{"formula": "Zn4Au2Ca", "sg": "P4_2/mnm", "xc": "r²SCAN", "formation energy from the elements [eV/atom]": -0.44}
{"formula": "SnSbS2Br", "sg": "P2_1/m", "xc": "r2SCAN+rVV10", "formation energy from the elements [eV/atom]": -0.44}
{"formula": "Cr3Ca2O8", "sg": "P-1", "xc": "r2SCAN+U", "formation energy from the elements [eV/atom]": -2.53}
{"formula": "RhLa2B10", "sg": "Pbam", "xc": "r²SCAN", "formation energy from the elements [eV/atom]": -0.66}